Computed values

Co$_3$Ni$_8$ (C2/m)
functional: EAM (force field)
modulus of rigidity (Hill average): 79.23 GPa
polycrystalline Young's modulus (Hill): 207.2 GPa
VRH Poisson's ratio: 0.308
polycrystalline longitudinal sound velocity: 5.664 km s⁻¹
shear sound speed (polycrystalline): 2.984 km s⁻¹
Debye temperature from elastic constants: 447.1 K

IrSbTe (Pmn2$_1$), cell parameters taken from IrAsTe
functional: DFT (r2SCAN)
modulus of rigidity (Hill average): 90.71 GPa
polycrystalline Young's modulus (Hill): 239.1 GPa
VRH Poisson's ratio: 0.318
polycrystalline longitudinal sound velocity: 5.361 km s⁻¹
shear sound speed (polycrystalline): 2.770 km s⁻¹

Au$_2$SnSb (Fd$\bar{3}$m)
functional: PET-OMAD-S (machine-learned potential)
modulus of rigidity (Hill average): 12.96 GPa
polycrystalline Young's modulus (Hill): 37.11 GPa
max. Γ phonon freq. (computed cell): 128.8 cm-1
total energy with respect to the R$\bar{3}$m-ordered phase: 2.358 meV atom⁻¹
VRH Poisson's ratio: 0.431

K2TeI6 (R-3)
functional: rVV10
modulus of rigidity (Hill average): 3.83 GPa
polycrystalline Young's modulus (Hill): 10.62 GPa
c$_{11}$: 21.38 GPa
c$_{12}$: 12.77 GPa
c$_{13}$: 12.93 GPa

CrBiS$_2$ (C2/m)
functional: SevenNet-l3i5 (machine-learned potential)
modulus of rigidity (Hill average): 10.87 GPa
polycrystalline Young's modulus (Hill): 30.99 GPa
max. Γ phonon freq. (computed cell): 348.6 cm-1
VRH Poisson's ratio: 0.425

Hf$_3$AuCu$_2$Zn$_3$ (P$\bar{6}$2m)
functional: MACE-MPA-0 (machine-learned potential)
remark: doubtful: it relaxed to a cell whose proportions differ from the given one's by over 8%
modulus of rigidity (Hill average): 39.37 GPa
polycrystalline Young's modulus (Hill): 106.8 GPa
c$_{11}$: 184.8 GPa
c$_{12}$: 78.13 GPa
c$_{13}$: 114.6 GPa
c$_{33}$: 130.9 GPa

strontium nickel niobate (P$\bar{3}$m1)
functional: MACE-MPA-0 (machine-learned potential)
modulus of rigidity (Hill average): 71.71 GPa
polycrystalline Young's modulus (Hill): 183.8 GPa
c$_{11}$: 236.5 GPa
c$_{12}$: 93.38 GPa
c$_{13}$: 89.76 GPa
c$_{33}$: 240.2 GPa

C$_6$H$_{28}$N$_6$S$_6$Pb$_2$ (P$\bar{1}$)
functional: MACE-MPA-0 (machine-learned potential)
modulus of rigidity (Hill average): 4.08 GPa
polycrystalline Young's modulus (Hill): 11.04 GPa
VRH Poisson's ratio: 0.352
polycrystalline longitudinal sound velocity: 2.837 km s⁻¹
shear sound speed (polycrystalline): 1.355 km s⁻¹
Debye temperature from elastic constants: 196.5 K

Ru$_2$Pt$_7$ (P$\bar{3}$1m)
functional: MACE-MPA-0 (machine-learned potential)
modulus of rigidity (Hill average): 95.36 GPa
polycrystalline Young's modulus (Hill): 256.5 GPa
c$_{11}$: 427.4 GPa
c$_{12}$: 215.3 GPa
c$_{13}$: 187.9 GPa
c$_{33}$: 440.3 GPa

Nb$_2$TaAl (P4/mmm)
functional: PET-OMat-S (machine-learned potential)
modulus of rigidity (Hill average): 60.47 GPa
polycrystalline Young's modulus (Hill): 161.1 GPa
c$_{11}$: 217.5 GPa
c$_{12}$: 149.2 GPa
c$_{13}$: 114.1 GPa
c$_{33}$: 248.4 GPa

CrV$_3$ (P4/nmm)
functional: SevenNet-l3i5 (machine-learned potential)
modulus of rigidity (Hill average): 50.93 GPa
polycrystalline Young's modulus (Hill): 140.9 GPa
c$_{11}$: 280.1 GPa
c$_{12}$: 164.9 GPa
c$_{13}$: 158.6 GPa
c$_{33}$: 280.7 GPa

gallium arsenate (P2$_1$/c)
functional: SevenNet-l3i5 (machine-learned potential)
modulus of rigidity (Hill average): 104.1 GPa
polycrystalline Young's modulus (Hill): 262.4 GPa
VRH Poisson's ratio: 0.260
polycrystalline longitudinal sound velocity: 7.454 km s⁻¹
shear sound speed (polycrystalline): 4.245 km s⁻¹
Debye temperature from elastic constants: 652.2 K

Cu$_2$GaTiS$_4$ (I$\bar{4}$)
functional: MACE-MPA-0 (machine-learned potential)
modulus of rigidity (Hill average): 22.55 GPa
polycrystalline Young's modulus (Hill): 61.25 GPa
c$_{11}$: 90.54 GPa
c$_{12}$: 62.47 GPa
c$_{13}$: 62.12 GPa
c$_{33}$: 94.10 GPa

BeHgSiSe$_4$ (I$\bar{4}$), cell parameters taken from BeHgGeSe$_4$
functional: DFT-PBEsol
modulus of rigidity (Hill average): 23.80 GPa
polycrystalline Young's modulus (Hill): 59.51 GPa
c$_{11}$: 60.32 GPa
c$_{12}$: 25.23 GPa
c$_{13}$: 31.58 GPa

VCr$_7$ (I4/mmm)
functional: SevenNet-l3i5 (machine-learned potential)
modulus of rigidity (Hill average): 79.54 GPa
polycrystalline Young's modulus (Hill): 215.4 GPa
c$_{11}$: 363.2 GPa
c$_{12}$: 159.5 GPa
c$_{13}$: 209.5 GPa
c$_{33}$: 333.9 GPa

AuZnAs (P$\bar{4}$2m)
functional: MACE-MPA-0 (machine-learned potential)
modulus of rigidity (Hill average): 7.49 GPa
polycrystalline Young's modulus (Hill): 21.82 GPa
max. Γ phonon freq. (computed cell): 168.1 cm-1
total energy with respect to the F$\bar{4}$3m-ordered phase: 5.577 meV atom⁻¹
VRH Poisson's ratio: 0.456
polycrystalline longitudinal sound velocity: 3.161 km s⁻¹

Ti$_2$V$_2$C$_3$ (R$\bar{3}$m)
functional: PET-OMat-S (machine-learned potential)
remark: doubtful: the cell is unstable against strain in DFT
modulus of rigidity (Hill average): 70.99 GPa
polycrystalline Young's modulus (Hill): 189.9 GPa
c$_{11}$: 377.9 GPa
c$_{12}$: 108.1 GPa
c$_{13}$: 124.8 GPa
c$_{33}$: 288.3 GPa

Al$_2$Cr$_2$C$_3$ (C2/m)
functional: SevenNet-l3i5 (machine-learned potential)
modulus of rigidity (Hill average): 63.29 GPa
polycrystalline Young's modulus (Hill): 165.4 GPa
VRH Poisson's ratio: 0.307
polycrystalline longitudinal sound velocity: 7.112 km s⁻¹
shear sound speed (polycrystalline): 3.752 km s⁻¹
Debye temperature from elastic constants: 575.2 K

ordered In$_{0.6}$Ga$_{0.4}$P$_{0.6}$Sb$_{0.4}$ (Imm2)
functional: SevenNet-0 (machine-learned potential)
modulus of rigidity (Hill average): 18.08 GPa
polycrystalline Young's modulus (Hill): 48.07 GPa
VRH Poisson's ratio: 0.330
empirical Vickers hardness estimate: 2.730 GPa
polycrystalline longitudinal sound velocity: 3.790 km s⁻¹
shear sound speed (polycrystalline): 1.911 km s⁻¹

Sc$_2$SeTe$_2$ (R$\bar{3}$m)
functional: optB88-vdW
modulus of rigidity (Hill average): 20.12 GPa
polycrystalline Young's modulus (Hill): 49.98 GPa
c$_{11}$: 86.47 GPa
c$_{12}$: 21.27 GPa
c$_{13}$: 12.78 GPa

Sr$_2$ZnO$_2$I$_2$ (C2/m)
functional: DFT-PBEsol
modulus of rigidity (Hill average): 17.18 GPa
polycrystalline Young's modulus (Hill): 44.55 GPa
VRH Poisson's ratio: 0.296
polycrystalline longitudinal sound velocity: 3.380 km s⁻¹
shear sound speed (polycrystalline): 1.818 km s⁻¹

Nb$_3$ZrBi$_2$P$_2$ (P3m1)
functional: PET-OMat-S (machine-learned potential)
modulus of rigidity (Hill average): 50.33 GPa
polycrystalline Young's modulus (Hill): 132.2 GPa
c$_{11}$: 164.6 GPa
c$_{12}$: 92.28 GPa
c$_{13}$: 93.33 GPa
c$_{33}$: 179.3 GPa

TaNb5N6 (Amm2)
functional: PET-OMat-S (machine-learned potential)
modulus of rigidity (Hill average): 214.3 GPa
polycrystalline Young's modulus (Hill): 526.0 GPa
VRH Poisson's ratio: 0.227
polycrystalline longitudinal sound velocity: 8.164 km s⁻¹
shear sound speed (polycrystalline): 4.851 km s⁻¹
Debye temperature from elastic constants: 717.3 K

Lu4CuIn3 (P4/mmm)
functional: PET-OMat-S (machine-learned potential)
modulus of rigidity (Hill average): 33.09 GPa
polycrystalline Young's modulus (Hill): 84.35 GPa
c$_{11}$: 98.83 GPa
c$_{12}$: 39.42 GPa
c$_{13}$: 50.50 GPa
c$_{33}$: 83.41 GPa

Zr$_4$RhFe (I422)
functional: PET-OMat-S (machine-learned potential)
modulus of rigidity (Hill average): 16.58 GPa
polycrystalline Young's modulus (Hill): 47.47 GPa
c$_{11}$: 147.4 GPa
c$_{12}$: 127.3 GPa
c$_{13}$: 88.15 GPa
c$_{33}$: 140.9 GPa

Ni$_9$ZnSb$_2$ (P4/mmm)
functional: SevenNet-0 (machine-learned potential)
modulus of rigidity (Hill average): 52.71 GPa
polycrystalline Young's modulus (Hill): 144.4 GPa
c$_{11}$: 238.6 GPa
c$_{12}$: 154.1 GPa
c$_{13}$: 160.4 GPa
c$_{33}$: 240.1 GPa

manganese silicon nitride (P6$_3$/mmc)
functional: hybrid DFT (HSE06)
remark: not the ground state
modulus of rigidity (Hill average): 163.9 GPa
polycrystalline Young's modulus (Hill): 396.1 GPa
c$_{11}$: 350.7 GPa
c$_{12}$: 86.46 GPa
c$_{13}$: 131.6 GPa
c$_{33}$: 796.4 GPa

USbTe (P4/nmm)
functional: MACE-MPA-0 (machine-learned potential)
modulus of rigidity (Hill average): 34.02 GPa
polycrystalline Young's modulus (Hill): 86.64 GPa
c$_{11}$: 100.4 GPa
c$_{12}$: 72.61 GPa
c$_{13}$: 34.72 GPa
c$_{33}$: 96.17 GPa

Ta$_2$CrRu (P4/mmm)
functional: PET-OMat-S (machine-learned potential)
modulus of rigidity (Hill average): 98.03 GPa
polycrystalline Young's modulus (Hill): 258.5 GPa
c$_{11}$: 400.4 GPa
c$_{12}$: 157.6 GPa
c$_{13}$: 151.8 GPa
c$_{33}$: 412.1 GPa

Nb$_3$Co (P4/mmm)
functional: MACE-MPA-0 (machine-learned potential)
modulus of rigidity (Hill average): 54.10 GPa
polycrystalline Young's modulus (Hill): 148.7 GPa
c$_{11}$: 276.1 GPa
c$_{12}$: 167.8 GPa
c$_{13}$: 155.4 GPa
c$_{33}$: 270.4 GPa

Mg5Hg3 (Cmmm)
functional: MACE-MPA-0 (machine-learned potential)
modulus of rigidity (Hill average): 13.97 GPa
polycrystalline Young's modulus (Hill): 37.58 GPa
VRH Poisson's ratio: 0.345
polycrystalline longitudinal sound velocity: 2.912 km s⁻¹
shear sound speed (polycrystalline): 1.415 km s⁻¹
Debye temperature from elastic constants: 170.2 K

Mg$_2$PbH$_6$ (P$\bar{3}$1m)
functional: PET-MAD-S 1.6 (machine-learned potential)
modulus of rigidity (Hill average): 21.59 GPa
polycrystalline Young's modulus (Hill): 54.45 GPa
c$_{11}$: 78.22 GPa
c$_{12}$: 29.93 GPa
c$_{13}$: 24.56 GPa
c$_{33}$: 43.45 GPa